Computed values

1. cubic Zn₃O₄ (space group No. 227): DFT-PBEsol a 8.407 angstrom, density 5.817 g/cm³, mean NN distance 1.968 angstrom, shortest center-to-vertex distance in the Zn coordination polyhedron 1.942 angstrom, maximum first-shell Zn–neighbour separation r_max 2.034 angstrom
2. trigonal Hg₂SSe (space group No. 156): DFT-PBEsol heat of formation -0.18 eV/atom
3. cubic InCuPtSn (space group No. 216): SevenNet-l3i5 (machine-learned potential) elastic tensor component C11 87.75 GPa, elastic tensor component C12 116.8 GPa, elastic tensor component C44 -45.38 GPa
4. Chevrel phase Mo₆CaS₈, +0.8% strain applied along the [0001] axis: PET-OMat-S (machine-learned potential) total energy per atom referenced to zero strain 0.561 meV/atom, tension-positive uniaxial stress 1.177 GPa